DFT results

| formula | space group | functional | result |
|---|---|---|---|
| HoRh₂Ge₂ (holmium rhodium germanide) | I4/mmm | DFT (r2SCAN) | distance between the nearest rhodium and germanium atoms 2.44 Å; distance between the nearest holmium and germanium atoms 3.15 Å |
| Li₂GeTeO₆ | R3 | DFT (r2SCAN) | Ge 4s orbital occupancy per atom 0.6; occupied Ge 4s band centre relative to the VBM -6.94 eV; Ge 4p orbital occupancy per atom 0.9; occupied Ge 4p band centre relative to the VBM -3.97 eV; Te 5s orbital occupancy per atom 0.7; occupied Te 5s band centre relative to the VBM -9.04 eV |
| Rb₂CuScBr₆ (rubidium copper scandium bromide) | Fm3̄m | r2SCAN+rVV10 | distance between the nearest copper and bromine atoms 2.63 Å; distance between the nearest scandium and bromine atoms 2.64 Å; distance between the nearest rubidium and bromine atoms 3.73 Å |
| Mg2Pd3Pt4 | C2/m | DFT (r2SCAN) | mean atoms-in-molecules (AIM) basin volume for Mg 5.1 Å3; mean atoms-in-molecules (AIM) basin volume for Pd 16.5 Å3; mean atoms-in-molecules (AIM) basin volume for Pt 19.3 Å3 |
| Cs₂CaYbAs₂ (cesium calcium ytterbium arsenide) | P4̄m2 | r2SCAN+rVV10 | DOS(E_F) 0.22 per eV per atom |
| GaAl₂SnSe₆ (gallium aluminum tin selenide) | C2/c | r2SCAN+rVV10 | second-order elastic constant C46 -1.1 GPa |
| alluaudite-type NaMn₃(HPO₄)₂(PO₄) | - | r2SCAN+U | effective mass of electrons 0.50 m_e |
| Ca₂YCu intermetallic | P4mm | DFT (r2SCAN) | bulk modulus K 31 GPa |
| Eu₃MnAlS₇ (europium manganese aluminum sulfide) | P6₃ | DFT (r2SCAN) | net magnetization 1.92 μ_B/atom |
| Wadsley–Roth Nb₉O₂₁(PO₄) | I4̄ | DFT (r2SCAN) | ⟨q_Bader⟩(Nb) 2.91 e; ⟨q_Bader⟩(P) 3.90 e; ⟨q_Bader⟩(O) -1.20 e |
| MgZn11Ga | C2/m | DFT (r2SCAN) | unscreened Drude plasma frequency ħω_p 6.64 eV; smallest eigenvalue of the unscreened plasma frequency tensor 6.21 eV; position of the lowest plasmon resonance 12.23 eV; plasmonic figure of merit −ε′/ε″ at 633 nm 1.2; solar absorptance of an opaque sample 17 %; light transmittance τ_v of a 10 nm layer 10 % |
| CaSnS₃ (calcium tin sulfide) | Pnma | DFT (r2SCAN) | second-order elastic constant C44 29.7 GPa; second-order elastic constant C55 25.5 GPa; second-order elastic constant C66 41.7 GPa |